* Hf8VMo (space group P2/m), m/n superlattice, m = 1, n = 1: DFT-r2SCAN mean bond length at the Mo site for 8-fold coordination 2.902 Å, mean bond length at the V site for 8-fold coordination 2.917 Å